Simulation summary

We ran r²SCAN+rVV10 on the reaction Si-O + CH3OH → Si-OCH3 + H-O of one molecule with one Si-O bond in amorphous Si40O40N18C10H14 cell representing SiOCN with 11 at.% H (transition state for one 1.63 Å Si–O bond chosen for a low TS energy, attacked Si bonded to 4 O, leaving O bonded to 2 Si with a bond angle of 144°) (remark: the glass is a bond-switching model) and found that its Bader charge on Si at the site of attack is 3.25 e, its Bader charge on the leaving O atom is -1.53 e, its Bader charge of the oxygen from the molecule is -1.32 e and its partial charge (Bader) on the transferred H is 0.63 e.

We ran r²SCAN+rVV10 on the reaction Si-O + H2 → Si-H + H-O of one molecule with one Si-O bond in normal-density SiO2 continuous random network generated by bond switching (pre-reaction complex at a representative 1.6 Å Si–O bond, attacked Si coordinated by 4 O, leaving O by 2 Si at 147° to that bond) (remark: the glass is a bond-switching model) and found that its Bader charge on Si at the site of attack is 3.27 e, its Bader charge on the leaving O atom is -1.63 e, its net Bader charge on the reacting molecule's attacking H is 0.00 e and its partial charge (Bader) on the transferred H is 0.00 e.